| Formula | System | Method | Remark | Change in s-orbital occupation in the atomic sphere relative to the same atom in the defect-free structure |
|---|---|---|---|---|
| a-InGaZnO4 (low density, 5.53 g/cc) | In atom (with a share of the trapped electrons; neighbours O at 2.12, 2.13 and 2.13 Å; nearest metal Zn at 2.58 Å; 3.79 Å from the defect) at an O vacancy holding one H (charge -1; as H on metal; the missing O was bonded to 1 Ga and 2 Zn; nearest metals Zn at 1.8 Å, Zn at 2.5 Å, Ga at 2.7 Å, Zn at 3.4 Å and Ga at 3.8 Å) | r²SCAN | a learned potential made the glass; metals trap two of the electrons, and in HSE06 such forms are almost never as stable as charge +1 | 0.16 |